DFT results

| Compound | Symmetry | Case | Method | Remark | Principal ²⁷Al hyperfine coupling of smallest magnitude [MHz] | Principal ²⁷Al hyperfine coupling of second-largest magnitude [MHz] | Aluminum-27 A-tensor principal value with the largest magnitude [MHz] |
|---|---|---|---|---|---|---|---|
| monoclinic HfO₂ | P2₁/c | Al_Hf-F_O complex, charge +1, spin 1/2, on the O site with 3 Hf at a mean 2.08 Å, about C1 symmetry, nucleus: Al with 5 O at 1.84 to 2.00 Å, part of the defect, 2.91 Å from the atom with the most spin | HSE | a lower, rearranged state exists; the isotropic part lacks core polarization | -4.47 | -5.51 | -5.98 |